Within PBE0-D3(BJ)/SMD//B3LYP-D4 with 12 explicit outer waters, WO2(OH)2(H2O)2 + C6H6O2 = WO(C6H4O2)(OH)2(H2O) + 2 H2O (aqueous) (ligand, in any protonation state: catecholate) (remark: not checked against measurements, and ωB97M-V/SMD's mean absolute error on binding constants is 1.8 log units) is found to have a log K at 25 °C of 6.0.

the aqueous equilibrium [VO2(H2O)4]⁺ + H3PO4 ⇌ [VO2(H3PO4)(H2O)3]⁺ + H2O (ligand, in any protonation state: phosphate) was studied in ωB97M-V/SMD//B3LYP-D4 with 12 explicit outer waters plus a DLPNO-CCSD(T) correction found without them (remark: not checked against measurements, and ωB97M-V/SMD's mean absolute error on binding constants is 1.8 log units; a species often fell apart among outer waters), where its log K at 25 °C equals -4.5.

Within ωB97M-V/SMD//B3LYP-D4 with no outer waters, the exchange reaction HF + [SbF5(OH)]⁻ ⇌ H2O + [SbF6]⁻ in aq. solution (remark: not checked against measurements, and ωB97M-V/SMD's mean absolute error on binding constants is 8.1 log units) is found to have a log K at 25 °C of 3.0 and a standard Gibbs free energy change for the reaction at 25 °C of -17.2 kJ mol⁻¹.

Within ωB97M-V/SMD//B3LYP-D4 with no outer waters, the conversion of [Si(OH)4] to [Si(C2H3O2)(OH)3] in water with uptake of C2H4O2 and release of H2O (ligand, in any protonation state: acetate) (remark: not checked against measurements, and ωB97M-V/SMD's mean absolute error on binding constants is 8.1 log units) is found to have a log K at 25 °C of -3.3 and a standard Gibbs free energy change for the reaction at 25 °C of 19.1 kJ mol⁻¹.

Within r²SCAN-D4/SMD//B3LYP-D4 with no outer waters, Ti(OH)4(H2O)2 + C4H7NO4 = Ti(C4H6NO4)(OH)3(H2O) + 2 H2O (aqueous) (ligand, in any protonation state: L-aspartate) (remark: not checked against measurements, and ωB97M-V/SMD's mean absolute error on binding constants is 8.1 log units) is found to have a log K at 25 °C of 5.0.

aqueous-phase ligand substitution ([VO2(H2O)4]⁺ + C2H2O4 → [VO(C2HO4)(OH)(H2O)2]⁺ + 2 H2O) (ligand, in any protonation state: oxalate) was studied in ωB97M-V/SMD//B3LYP-D4 with 12 explicit outer waters plus a DLPNO-CCSD(T) correction found without them (remark: not checked against measurements, and ωB97M-V/SMD's mean absolute error on binding constants is 1.8 log units; a species often fell apart among outer waters), where its log K at 25 °C equals -6.9.

Within ωB97M-V/SMD//B3LYP-D4 with no outer waters and a literature proton hydration energy, the aqueous equilibrium [Hf(OH)4(H2O)2] + CH3O3S⁻ + H⁺ ⇌ [Hf(CH3O3S)(OH)3(H2O)2] + H2O (ligand, in any protonation state: methanesulfonate) (remark: not checked against measurements, and ωB97M-V/SMD's mean absolute error on binding constants is 8.1 log units) is found to have a log K at 25 °C of 5.3 and a standard Gibbs free energy change for the reaction at 25 °C of -30.2 kJ mol⁻¹.

the aqueous equilibrium [VOCl(OH)(H2O)3]⁺ + Cl⁻ + H⁺ ⇌ [VOCl2(H2O)3]⁺ + H2O was studied in PBE0-D3(BJ)/SMD//B3LYP-D4 with no outer waters and a literature proton hydration energy (remark: not checked against measurements, and ωB97M-V/SMD's mean absolute error on binding constants is 8.1 log units), where its log K at 25 °C equals 0.2.

the aqueous equilibrium [MoO4]²⁻ + C4H6O5 ⇌ [MoO2(C4H3O5)(OH)]²⁻ + H2O (ligand, in any protonation state: L-malate) was studied in ωB97M-V/SMD//B3LYP-D4 with 12 explicit outer waters (remark: not checked against measurements, and ωB97M-V/SMD's mean absolute error on binding constants is 1.8 log units), where its log K at 25 °C equals 7.0 and its standard Gibbs free energy change for the reaction at 25 °C equals -40.0 kJ mol⁻¹.

the aqueous equilibrium [WO2F(OH)(H2O)2] + HF ⇌ [WO2F2(H2O)2] + H2O was studied in ωB97M-V/SMD//B3LYP-D4 with no outer waters (remark: not checked against measurements, and ωB97M-V/SMD's mean absolute error on binding constants is 8.1 log units), where its log K at 25 °C equals 5.4 and its standard Gibbs free energy change for the reaction at 25 °C equals -30.8 kJ mol⁻¹.

NbO(OH)3(H2O)2 + C2H2O4 = NbO(C2O4)(OH)(H2O)2 + 2 H2O (aqueous) (ligand, in any protonation state: oxalate) was studied in r²SCAN-D4/SMD//B3LYP-D4 with 12 explicit outer waters (remark: not checked against measurements, and ωB97M-V/SMD's mean absolute error on binding constants is 1.8 log units), where its log K at 25 °C equals 7.5.

Within DLPNO-CCSD(T)/CBS//B3LYP-D4 plus ωB97M-V/SMD solvation with no outer waters, [TiOF2(OH)2]2- + HF = [TiOF3(OH)]2- + H2O (aqueous) (remark: not checked against measurements, and ωB97M-V/SMD's mean absolute error on binding constants is 8.1 log units) is found to have a log K at 25 °C of 11.6.

Within DLPNO-CCSD(T)/CBS//B3LYP-D4 plus ωB97M-V/SMD solvation with no outer waters and a literature proton hydration energy, the aqueous equilibrium [TaO(OH)3(H2O)2] + HSO3⁻ + H⁺ ⇌ [Ta(SO3)(OH)3(H2O)] + 2 H2O (ligand, in any protonation state: sulfite) (remark: not checked against measurements, and ωB97M-V/SMD's mean absolute error on binding constants is 8.1 log units) is found to have a log K at 25 °C of 7.8.

the aqueous equilibrium [Hf(SO4)(OH)2(H2O)3] + HSO4⁻ + H⁺ ⇌ [Hf(SO4)2(H2O)4] + H2O (ligand, in any protonation state: sulfate) was studied in r²SCAN-D4/SMD//B3LYP-D4 with 12 explicit outer waters (remark: not checked against measurements, and ωB97M-V/SMD's mean absolute error on binding constants is 1.8 log units), where its log K at 25 °C equals 9.2.

the aqueous equilibrium [HfF3(OH)3]²⁻ + HF ⇌ [HfF4(OH)2]²⁻ + H2O was studied in PBE0-D3(BJ)/SMD//B3LYP-D4 with no outer waters (remark: not checked against measurements, and ωB97M-V/SMD's mean absolute error on binding constants is 8.1 log units), where its log K at 25 °C equals 13.6.

Within r²SCAN-D4/SMD//B3LYP-D4 with no outer waters, TaO(OH)3(H2O)2 + C2H2O4 = Ta(C2O4)(OH)3(H2O) + 2 H2O (aqueous) (ligand, in any protonation state: oxalate) (remark: not checked against measurements, and ωB97M-V/SMD's mean absolute error on binding constants is 8.1 log units) is found to have a log K at 25 °C of 13.2.

TaO(OH)3(H2O)2 + C6H6O2 = Ta(C6H4O2)(OH)3(H2O) + 2 H2O (aqueous) (ligand, in any protonation state: catecholate) was studied in r²SCAN-D4/SMD//B3LYP-D4 with no outer waters (remark: not checked against measurements, and ωB97M-V/SMD's mean absolute error on binding constants is 8.1 log units), where its log K at 25 °C equals 9.0.

Within PBE0-D3(BJ)/SMD//B3LYP-D4 with no outer waters, the exchange reaction H4SiO4 + [TeO(OH)5]⁻ ⇌ H2O + [TeO(H3SiO4)(OH)4]⁻ in aq. solution (ligand, in any protonation state: silicate) (remark: not checked against measurements, and ωB97M-V/SMD's mean absolute error on binding constants is 8.1 log units) is found to have a log K at 25 °C of 3.1.

Within r²SCAN-D4/SMD//B3LYP-D4 with no outer waters, the aqueous equilibrium [Sn(OH)4(H2O)2] + C6H6O2 ⇌ [Sn(C6H4O2)(OH)2(H2O)2] + 2 H2O (ligand, in any protonation state: catecholate) (remark: not checked against measurements, and ωB97M-V/SMD's mean absolute error on binding constants is 8.1 log units) is found to have a log K at 25 °C of 5.3.

the aqueous equilibrium [HfF3(OH)(H2O)2] + HF ⇌ [HfF4(H2O)2] + H2O was studied in r²SCAN-D4/SMD//B3LYP-D4 with 12 explicit outer waters (remark: not checked against measurements, and ωB97M-V/SMD's mean absolute error on binding constants is 1.8 log units), where its log K at 25 °C equals 3.7.

Within ωB97M-V/SMD//B3LYP-D4 with no outer waters, the conversion of [CrO2F(OH)] to [CrO2F2] in water with uptake of HF and release of H2O (remark: not checked against measurements, and ωB97M-V/SMD's mean absolute error on binding constants is 8.1 log units) is found to have a log K at 25 °C of -1.8 and a standard Gibbs free energy change for the reaction at 25 °C of 10.0 kJ mol⁻¹.

Within PBE0-D3(BJ)/SMD//B3LYP-D4 with 12 explicit outer waters, the conversion of [Ru(HO2)(OH)3(H2O)2] to [Ru(HO2)2(OH)2(H2O)2] in water with uptake of H2O2 and release of H2O (ligand, in any protonation state: peroxide) (remark: not checked against measurements, and ωB97M-V/SMD's mean absolute error on binding constants is 1.8 log units) is found to have a log K at 25 °C of 6.6.

Within PBE0-D3(BJ)/SMD//B3LYP-D4 with 12 explicit outer waters, the aqueous equilibrium [MoO3(C2H4NO2)(OH)]²⁻ + C2H5NO2 ⇌ [MoO3(C2H4NO2)2]²⁻ + H2O (ligand, in any protonation state: glycinate) (remark: not checked against measurements, and ωB97M-V/SMD's mean absolute error on binding constants is 1.8 log units) is found to have a log K at 25 °C of 3.6.

the conversion of [VO(OH)3] to [VO(H3SiO4)(OH)2] in water with uptake of H4SiO4 and release of H2O (ligand, in any protonation state: silicate) was studied in ωB97M-V/SMD//B3LYP-D4 with 12 explicit outer waters (remark: not checked against measurements, and ωB97M-V/SMD's mean absolute error on binding constants is 1.8 log units), where its log K at 25 °C equals 2.5 and its standard Gibbs free energy change for the reaction at 25 °C equals -14.2 kJ mol⁻¹.